Calculated properties

Nb5Ta2 [C2/m], neutral Ta vacancy defect, 28-atom host supercell; r2SCAN; largest host-atom relaxation distance 0.135 Å